First-principles data

magnesium metaborate (MgB₂O₄) (P2₁/c, No. 14), (100) face
functional: r²SCAN
γ_surf: 1.03 J m-2

Mg3CdTe4 (P-43m), (110) surface
functional: r2SCAN+rVV10
γ_surf: 0.45 J m-2

NbPO5 (C2/c), (10-1) surface
functional: r²SCAN
γ_surf: 0.22 J m-2

L12 Fe₃Ga, (110) face
functional: r²SCAN
γ_surf: 2.28 J m-2

K₃TiMn₂P₃S (Cm, No. 8), (001) face
functional: r2SCAN+rVV10
remark: may be polar
γ_surf: 0.36 J m-2

LaTh2Sb3Te (Cc), (20-1) surface
functional: r2SCAN+rVV10
remark: may be polar
γ_surf: 1.02 J m-2

Ca-Au-Bi compound CaAuBi (P6₃/mmc, No. 194), (101̄1) face
functional: r2SCAN+rVV10
remark: perhaps lowered by a distortion
γ_surf: 0.58 J m-2

Y2Rh3AuHg2 (Cmmm), (001) surface
functional: r2SCAN+rVV10
γ_surf: 1.70 J m-2